First-principles data

According to HSE06 ΔSCF on r2SCAN+rVV10 geometries, a C atom (in C2H7O2Si; bonded to 3 H and Si) of the adsorbed product of the step O-SiMe(OMe)2* + H2O → O-SiMe(OH)(OMe)* + MeOH (earlier: SiMe(OMe)3 binds at O-H and loses OMe as MeOH) on a-SiO$_{2}$ with OH coverage of 4.1 nm⁻² (coverage 0.69 per nm²) (remark: its lab check passed, but had no case like this; one small patch, and a learned potential made the glass; the surface is metastable, as it has a lower form; the product may have lower forms) has a C 1s BE (vs. E$_{vac}$ of the adsorbate-free surface, one-point calibration to experiment) of 290.13 eV.